Formula  Case  Functional  Remark  Segregation energy relative to the film center (negative if favorable) [eV per La]
free-standing (1̄11) slab of monoclinic (P21/c) Hf₀.₅Zr₀.₅O₂ with 6 cation layers  Hf and Zr in alternate planes, 2×1 cell, bare, doped with 2 La for Hf and 1 O vacancy per 88 Å² cell, dopants in the outermost cation layer  LDA on r2SCAN+rVV10 geometries  the same calculation in r2SCAN+rVV10 missed its lab check  -1.757
free-standing rutile (P42/mnm) TiO₂(110) slab with 6 cation layers  2×1 cell, bare, doped with 1 La for Ti and 1 interstitial H per 38 Å² cell, dopants in the second cation layer  LDA on r2SCAN+rVV10 geometries  the same calculation in r2SCAN+rVV10 missed its lab check  -0.764